First-principles data

O vacancy in the interfacial region of orthorhombic Hf₀.₅Zr₀.₅O₂(100) on amorphous SiO₂, 4.6 Å from interface 2 in a-SiO₂, coordinated by 2 Si / HISS (remark: one site in one model; shallow levels aren't counted) / stable charge q for EF at the VBM of orthorhombic Hf₀.₅Zr₀.₅O₂: 2 e / stable charge state with the Fermi level at the CBM of orthorhombic Hf₀.₅Zr₀.₅O₂: 0.00 e